First-principles data

crystal; symmetry; theory; B_0 [GPa]
trigonal Sr3CeFe2O9; P-3m1, No. 164; r2SCAN+U; 136